Within r2SCAN+rVV10, the reaction AlMe3 → AlMe2* + Me* (AlMe3 = trimethylaluminium) at a full inhibitor layer of acetic acid (bound by AcOH → C2H3O2* + ½ H2; 7.6 per nm²), less one molecule per cell, on bare Ru(0001) surface (A = 1.57 nm² per cell) (remark: not checked against measurements) is found to have a reaction energy (from the separated reactants to the adsorbed products) of -1.65 eV.